Calculations on intermetallic Mg₂Cu₃Zn (P3̄m1) with r²SCAN+rVV10 yield a bulk modulus of 95 GPa.
Calculations on Ta₂CAs (P6₃/mmc) with r²SCAN yield a bulk modulus of 232 GPa.